Computed values

According to rev-vdW-DF2, an ordered monolayer of the thiol C11H24S (R-SH → RS* + ½ H2, R = undecyl) on pristine (111) facet of Ag (4.63 molecules/nm², 1 per cell) (remark: this kind of calculation missed its lab check; without the metal adatoms that real thiolates bind) has a monolayer thickness (from the uncoated surface's top atom to the molecules', not counting H) of 13.1 Å.
At the rev-vdW-DF2 level, an ordered monolayer of the thiol C11H24S (R-SH → RS* + ½ H2, R = undecyl) on pristine (110) facet of Mo (4.77 molecules/nm², 1 per cell) (remark: this kind of calculation missed its lab check) shows a monolayer thickness (from the uncoated surface's top atom to the molecules', not counting H) of 14.2 Å.
According to rev-vdW-DF2, an ordered monolayer of the phosphonic acid C12H27O3P (R-PO(OH)2 → RPO3* + H2, R = dodecyl) on pristine (0001) facet of Co (4.76 molecules/nm², 1 per cell) (remark: this kind of calculation missed its lab check) has a monolayer thickness (from the uncoated surface's top atom to the molecules', not counting H) of 15.2 Å.
According to rev-vdW-DF2, an ordered monolayer of the thiol C12H26S (R-SH → RS* + ½ H2, R = dodecyl) on pristine (111) facet of Rh (5.36 molecules/nm², 1 per cell) (remark: this kind of calculation missed its lab check) has a monolayer thickness (from the uncoated surface's top atom to the molecules', not counting H) of 17.3 Å.
At the rev-vdW-DF2 level, an ordered monolayer of the thiol C12H10S (R-SH → RS* + ½ H2, R = biphenyl-4-yl) on pristine (111) facet of Au (3.43 molecules/nm², 1 per cell) (remark: this kind of calculation missed its lab check; without the metal adatoms that real thiolates bind; without the herringbone reconstruction) shows a monolayer thickness (from the uncoated surface's top atom to the molecules', not counting H) of 8.0 Å.
According to rev-vdW-DF2, an ordered monolayer of the carboxylic acid C12H24O2 (R-COOH → RCOO* + ½ H2, R = undecyl) on pristine (0001) facet of Ru (5.29 molecules/nm², 1 per cell) (remark: this kind of calculation missed its lab check) has a monolayer thickness (from the uncoated surface's top atom to the molecules', not counting H) of 16.3 Å.
At the rev-vdW-DF2 level, an ordered monolayer of the thiol C11H24OS (R-SH → RS* + H*, R = 11-hydroxyundecyl, H* on a surface anion) on (001) face of bare monoclinic HfO$_{2}$ (2.53 molecules/nm², 2 per cell) (remark: this kind of calculation missed its lab check; includes a rearrangement of the surface) shows a monolayer thickness (from the uncoated surface's top atom to the molecules', not counting H) of 7.9 Å.
At the rev-vdW-DF2 level, an ordered monolayer of the phosphonic acid C2H7O3P (R-PO(OH)2 → RPO3H* + H*, R = ethyl, H* on a surface anion) on (001) face of bare monoclinic WO$_{3}$ (3.69 molecules/nm², 2 per cell) (remark: this kind of calculation missed its lab check; protons moved, so the layer isn't quite the equation's product) shows a monolayer thickness (from the uncoated surface's top atom to the molecules', not counting H) of 2.9 Å.
At the rev-vdW-DF2 level, an ordered monolayer of the phosphonic acid C18H39O3P (R-PO(OH)2 → RPO3* + H2, R = octadecyl) on bare (100) surface of TiN (3.2 molecules/nm², 2 per cell) (remark: this kind of calculation missed its lab check) shows a monolayer thickness (from the uncoated surface's top atom to the molecules', not counting H) of 16.4 Å.
According to rev-vdW-DF2, an ordered monolayer of the carboxylic acid C12H24O2 (R-COOH → RCOO* + H*, R = undecyl, H* on a surface anion) on clean alpha-Al$_{2}$O$_{3}$ (0001) (2.56 molecules/nm², 1 per cell) (remark: this kind of calculation missed its lab check) has a monolayer thickness (from the uncoated surface's top atom to the molecules', not counting H) of 9.7 Å.
At the rev-vdW-DF2 level, an ordered monolayer of the thiol C8H18S (R-SH → RS* + ½ H2, R = octyl) on bare Cu(111) (4.55 molecules per nm², 1 per cell) (remark: this kind of calculation missed its lab check; without the metal adatoms that real thiolates bind) shows a monolayer thickness (from the uncoated surface's top atom to the molecules', not counting H) of 10.2 Å.
According to rev-vdW-DF2, an ordered monolayer of the silanetriol C12H25F3O3Si (O-H* + R-Si(OH)3 → O-Si(OH)2R* + H2O, R = 12,12,12-trifluorododecyl) on (101) surface of α-cristobalite SiO$_{2}$ with a single-silanol density of 4.9 nm⁻² (2.45 molecules/nm², 1 per cell) (remark: this kind of calculation missed its lab check; the silanes aren't cross-linked) has a monolayer thickness (from the uncoated surface's top atom to the molecules', not counting H) of 10.1 Å.
At the rev-vdW-DF2 level, an ordered monolayer of the thiol C4H10S (R-SH → RS* + ½ H2, R = butyl) on pristine (110) facet of W (4.72 molecules/nm², 1 per cell) (remark: this kind of calculation missed its lab check) shows a monolayer thickness (from the uncoated surface's top atom to the molecules', not counting H) of 6.4 Å.
At the rev-vdW-DF2 level, an ordered monolayer of the thiol C11H24OS (R-SH → RS* + H*, R = 11-hydroxyundecyl, H* on a surface anion) on bare (111) surface of Cu$_{2}$O (4.84 molecules/nm², 3 per cell) (remark: this kind of calculation missed its lab check; a non-stoichiometric surface may be more stable; the molecules pull a cation off the surface, and may etch it) shows a monolayer thickness (from the uncoated surface's top atom to the molecules', not counting H) of 14.6 Å.
At the rev-vdW-DF2 level, an ordered monolayer of the silanetriol C11H26O4Si (O-H* + R-Si(OH)3 → O-Si(OH)2R* + H2O, R = 11-hydroxyundecyl) on (0001) surface of β-Si$_{3}$N$_{4}$ with OH and NH coverages of 6.0 and 6.0 nm⁻² (4 molecules/nm², 2 per cell) (remark: this kind of calculation missed its lab check; the silanes aren't cross-linked) shows a monolayer thickness (from the uncoated surface's top atom to the molecules', not counting H) of 16.8 Å.
At the rev-vdW-DF2 level, an ordered monolayer of the thiol C12H26S (R-SH → RS* + H*, R = dodecyl, H* on a surface anion) on bare rutile TiO2(110) (2.61 molecules/nm², 1 per cell) (remark: this kind of calculation missed its lab check; sensitive to the slab's thickness) shows a monolayer thickness (from the uncoated surface's top atom to the molecules', not counting H) of 8.0 Å.